{"compound": "polar orthorhombic (Pca21) ZrO2 with Ba on 6.25% of the cation sites and compensating vacancies on 3.12% of the O sites", "system": "(001) film at -2% biaxial strain, one quasi-random Zr30Ba2O62 cell, single domain, axis 1 the long one and 3 along the polarization as counted from fluorite", "method": "r2SCAN+rVV10", "remark": "not checked against measurements; functionals disagree widely", "piezoelectric constant e33 [C/m²]": -1.09}
{"compound": "wurtzite GaN with Sr on 8.33% of the cation sites and Si on 8.33% of the cation sites", "system": "stress-free, one quasi-random Ga40Sr4Si4N48 cell, single domain", "method": "HSE", "remark": "not checked against measurements", "piezoelectric constant e33 [C/m²]": 0.80, "piezoelectric constant e31 [C/m²]": -0.30, "piezoelectric constant e15 [C/m²]": -0.32, "piezoelectric constant e31,f of a clamped film [C/m²]": -0.55}
{"compound": "polar orthorhombic (Pca21) ZrO2 with Ta on 3.12% of the cation sites and N on 1.56% of the anion sites", "system": "stress-free, one quasi-random Zr31TaO63N cell, single domain, axis 1 the long one and 3 along the polarization as counted from fluorite", "method": "r2SCAN+rVV10", "remark": "not checked against measurements", "piezoelectric constant e33 [C/m²]": -1.62, "piezoelectric constant e31 [C/m²]": -1.81, "piezoelectric constant e32 [C/m²]": -1.95, "piezoelectric constant e15 [C/m²]": -0.29, "piezoelectric constant e24 [C/m²]": 0.75}
{"compound": "polar o-ZrO2 co-doped on the cation sublattice with Y (6.25%) and Nb (6.25%)", "system": "(001) film at -2% biaxial strain, one quasi-random Zr28Y2Nb2O64 cell, single domain, axis 1 the long one and 3 along the polarization as counted from fluorite", "method": "r2SCAN+rVV10", "remark": "not checked against measurements", "piezoelectric constant e33 [C/m²]": -1.02, "piezoelectric constant e31 [C/m²]": -0.95, "piezoelectric constant e32 [C/m²]": -2.00, "piezoelectric constant e15 [C/m²]": -0.05, "piezoelectric constant e24 [C/m²]": 0.91}
{"compound": "polar Pca2₁ phase of Hf0.5Zr0.5O2 with 6.25 cat.% Lu and compensating vacancies on 1.56% of O sites", "system": "(111) film at -2% biaxial strain, one quasi-random Hf15Zr15Lu2O63 cell, single domain, axis 1 the long one and 3 along the polarization as counted from fluorite", "method": "r²SCAN", "remark": "not checked against measurements", "piezoelectric constant e33 [C/m²]": -1.46, "piezoelectric constant e31 [C/m²]": -0.97, "piezoelectric constant e32 [C/m²]": -1.55, "piezoelectric constant e15 [C/m²]": -0.11, "piezoelectric constant e24 [C/m²]": 0.73}
{"compound": "wurtzite Ga0.75Sc0.25N alloyed with Y at 4.17% of the cation sites", "system": "stress-free, one quasi-random Ga34Sc12Y2N48 cell, single domain", "method": "r2SCAN+rVV10", "remark": "not checked against measurements", "piezoelectric constant e33 [C/m²]": 1.71, "piezoelectric constant e31 [C/m²]": -0.54, "piezoelectric constant e15 [C/m²]": -0.29, "piezoelectric constant e31,f of a clamped film [C/m²]": -1.39}
{"compound": "polar Pca2₁ phase of HfO2 with 9.38 cat.% Pb and compensating vacancies on 4.69% of O sites", "system": "stress-free, one quasi-random Hf29Pb3O61 cell, single domain, axis 1 the long one and 3 along the polarization as counted from fluorite", "method": "HSE", "remark": "not checked against measurements", "piezoelectric constant e33 [C/m²]": -1.45, "piezoelectric constant e31 [C/m²]": -2.23, "piezoelectric constant e32 [C/m²]": -1.95, "piezoelectric constant e15 [C/m²]": -0.47, "piezoelectric constant e24 [C/m²]": 0.36}
{"compound": "Ti-doped polar orthorhombic HfO2 (Pca2₁) with Ti on 12.5% of cation sites", "system": "(111) film at +2% biaxial strain, one quasi-random Hf28Ti4O64 cell, single domain, axis 1 the long one and 3 along the polarization as counted from fluorite", "method": "r2SCAN+rVV10", "remark": "not checked against measurements", "piezoelectric constant e33 [C/m²]": -3.50, "piezoelectric constant e31 [C/m²]": -6.48, "piezoelectric constant e32 [C/m²]": -3.81, "piezoelectric constant e15 [C/m²]": -1.02, "piezoelectric constant e24 [C/m²]": 0.52}
{"compound": "calcium- and niobium-codoped wurtzite GaN, with 16.7% and 8.33% of cation sites occupied, respectively", "system": "stress-free, one quasi-random Ga36Ca8Nb4N48 cell, single domain", "method": "r²SCAN", "remark": "not checked against measurements", "piezoelectric constant e33 [C/m²]": 0.98, "piezoelectric constant e31 [C/m²]": -0.40, "piezoelectric constant e15 [C/m²]": -0.29, "piezoelectric constant e31,f of a clamped film [C/m²]": -0.81}
{"compound": "polar o-Hf0.5Zr0.5O2 co-doped on the cation sublattice with Y (12.5%) and Nb (12.5%)", "system": "stress-free, one quasi-random Hf12Zr12Y4Nb4O64 cell, single domain, axis 1 the long one and 3 along the polarization as counted from fluorite", "method": "HSE", "remark": "not checked against measurements", "piezoelectric constant e33 [C/m²]": -1.82, "piezoelectric constant e31 [C/m²]": -3.02, "piezoelectric constant e32 [C/m²]": -2.11, "piezoelectric constant e15 [C/m²]": -0.48, "piezoelectric constant e24 [C/m²]": 0.65}
{"compound": "polar Pca2₁ phase of ZrO2 with 6.25 cat.% Y and compensating vacancies on 1.56% of O sites", "system": "(001) film at +1% biaxial strain, one quasi-random Zr30Y2O63 cell, single domain, axis 1 the long one and 3 along the polarization as counted from fluorite", "method": "GGA-PBEsol", "remark": "not checked against measurements", "piezoelectric constant e33 [C/m²]": -1.67, "piezoelectric constant e31 [C/m²]": -1.73, "piezoelectric constant e32 [C/m²]": -1.72, "piezoelectric constant e15 [C/m²]": -0.32, "piezoelectric constant e24 [C/m²]": 0.68}
{"compound": "wurtzite AlN in which Be replaces 12.5% of the cations and 4.17% of the N sites are left vacant for charge compensation", "system": "stress-free, one quasi-random Al42Be6N46 cell, single domain", "method": "r²SCAN", "remark": "not checked against measurements", "piezoelectric constant e33 [C/m²]": 1.39, "piezoelectric constant e31 [C/m²]": -0.54, "piezoelectric constant e15 [C/m²]": -0.26, "piezoelectric constant e31,f of a clamped film [C/m²]": -0.95}
{"compound": "wurtzite Al0.67Sc0.33N with Zn on 4.17% of the cation sites and O on 4.17% of the anion sites", "system": "stress-free, one quasi-random Al30Sc16Zn2N46O2 cell, single domain", "method": "r²SCAN", "remark": "not checked against measurements", "piezoelectric constant e33 [C/m²]": 2.77, "piezoelectric constant e31 [C/m²]": -0.72, "piezoelectric constant e15 [C/m²]": -0.22, "piezoelectric constant e31,f of a clamped film [C/m²]": -2.55}
{"compound": "polar Pca2₁ ZrO2 with anion-site N at 6.25% and charge-compensating O vacancies at 3.12% of the O sites", "system": "stress-free, Zr32O58N4 cell, single domain, axis 1 the long one and 3 along the polarization as counted from fluorite", "method": "LDA", "remark": "not checked against measurements; the polar phase is strongly distorted; a more distorted form of the stress-free polar phase is lower", "piezoelectric constant e33 [C/m²]": -0.43, "piezoelectric constant e31 [C/m²]": 0.37, "piezoelectric constant e32 [C/m²]": -0.68, "piezoelectric constant e15 [C/m²]": 0.24, "piezoelectric constant e24 [C/m²]": 1.15}
{"compound": "Ti-doped polar orthorhombic ZrO2 (Pca2₁) with Ti on 6.25% of cation sites", "system": "stress-free, one quasi-random Zr30Ti2O64 cell, single domain, axis 1 the long one and 3 along the polarization as counted from fluorite", "method": "r2SCAN+rVV10", "remark": "not checked against measurements", "piezoelectric constant e33 [C/m²]": -2.12, "piezoelectric constant e31 [C/m²]": -2.80, "piezoelectric constant e32 [C/m²]": -2.52, "piezoelectric constant e15 [C/m²]": -0.47, "piezoelectric constant e24 [C/m²]": 0.67}
{"compound": "magnesium- and hafnium-codoped wurtzite AlN, with 8.33% and 8.33% of cation sites occupied, respectively", "system": "(0001) film at +3% biaxial strain, one quasi-random Al40Mg4Hf4N48 cell, single domain", "method": "r2SCAN+rVV10", "remark": "not checked against measurements", "piezoelectric constant e33 [C/m²]": 2.78, "piezoelectric constant e31 [C/m²]": -0.53, "piezoelectric constant e15 [C/m²]": -0.11, "piezoelectric constant e31,f of a clamped film [C/m²]": -2.02}
{"compound": "wurtzite Al0.75Sc0.25N alloyed with Hf at 2.08% of the metal sites and C at 2.08% of the non-metal sites", "system": "stress-free, one quasi-random Al35Sc12HfCN47 cell, single domain", "method": "r2SCAN+rVV10", "remark": "not checked against measurements", "piezoelectric constant e33 [C/m²]": 2.42, "piezoelectric constant e31 [C/m²]": -0.74, "piezoelectric constant e15 [C/m²]": -0.25, "piezoelectric constant e31,f of a clamped film [C/m²]": -2.09}
{"compound": "polar o-ZrO2 co-doped on the cation sublattice with La (3.12%) and Nb (3.12%)", "system": "stress-free, one quasi-random Zr30LaNbO64 cell, single domain, axis 1 the long one and 3 along the polarization as counted from fluorite", "method": "GGA-PBEsol", "remark": "not checked against measurements", "piezoelectric constant e33 [C/m²]": -1.70, "piezoelectric constant e31 [C/m²]": -1.84, "piezoelectric constant e32 [C/m²]": -1.83, "piezoelectric constant e15 [C/m²]": -0.27, "piezoelectric constant e24 [C/m²]": 0.83}
{"compound": "wurtzite ZnO with Li on 8.33% of the cation sites and Al on 8.33% of the cation sites", "system": "stress-free, one quasi-random Zn40Li4Al4O48 cell, single domain", "method": "HSE", "remark": "not checked against measurements", "piezoelectric constant e33 [C/m²]": 1.04, "piezoelectric constant e31 [C/m²]": -0.57, "piezoelectric constant e15 [C/m²]": -0.40, "piezoelectric constant e31,f of a clamped film [C/m²]": -1.07}
{"compound": "wurtzite GaN with Ca on 8.33% of the cation sites and Hf on 8.33% of the cation sites", "system": "(0001) film at -2% biaxial strain, one quasi-random Ga40Ca4Hf4N48 cell, single domain", "method": "LDA", "remark": "not checked against measurements", "piezoelectric constant e33 [C/m²]": 0.78, "piezoelectric constant e31 [C/m²]": -0.62, "piezoelectric constant e15 [C/m²]": -0.46, "piezoelectric constant e31,f of a clamped film [C/m²]": -0.90}
{"compound": "noncentrosymmetric orthorhombic Pca2₁ polymorph of HfO2", "system": "(111) film at +3% biaxial strain, single domain, axis 1 the long one and 3 along the polarization as counted from fluorite", "method": "GGA-PBEsol", "remark": "not checked against measurements", "piezoelectric constant e33 [C/m²]": -1.75, "piezoelectric constant e31 [C/m²]": -3.51, "piezoelectric constant e32 [C/m²]": -2.05, "piezoelectric constant e15 [C/m²]": -0.61, "piezoelectric constant e24 [C/m²]": 0.69}
{"compound": "Sc-doped, O-deficient Pca2_1 Hf0.5Zr0.5O2 with Sc on 6.25% of cation sites and O vacancies on 1.56% (charge-compensating) plus 1.56% (uncompensated) of the O sites", "system": "stress-free, one quasi-random Hf15Zr15Sc2O62 cell, single domain, axis 1 the long one and 3 along the polarization as counted from fluorite", "method": "LDA", "remark": "not checked against measurements", "piezoelectric constant e33 [C/m²]": -1.64, "piezoelectric constant e31 [C/m²]": -1.01, "piezoelectric constant e32 [C/m²]": -1.43, "piezoelectric constant e15 [C/m²]": -0.13, "piezoelectric constant e24 [C/m²]": 0.67}
{"compound": "wurtzite GaN alloyed with Y at 16.7% of the cation sites", "system": "(0001) film at -3% biaxial strain, one quasi-random Ga40Y8N48 cell, single domain", "method": "LDA", "remark": "not checked against measurements", "piezoelectric constant e33 [C/m²]": 0.71, "piezoelectric constant e31 [C/m²]": -0.75, "piezoelectric constant e15 [C/m²]": -0.60, "piezoelectric constant e31,f of a clamped film [C/m²]": -1.02}
{"compound": "wurtzite ZnO with Na on 16.7% of the cation sites and Al on 16.7% of the cation sites", "system": "stress-free, one quasi-random Zn32Na8Al8O48 cell, single domain", "method": "HSE", "remark": "not checked against measurements", "piezoelectric constant e33 [C/m²]": 0.94, "piezoelectric constant e31 [C/m²]": -0.46, "piezoelectric constant e15 [C/m²]": -0.37, "piezoelectric constant e31,f of a clamped film [C/m²]": -0.93}